DFT results

## Ta₁₅Zn₈CuN₃₂ [C2]
r2SCAN meta-GGA results
net spin moment: 0.0 μB/atom

## HoB (010) surface [Cmcm]
r2SCAN+rVV10 results
electron work function: 3.6 eV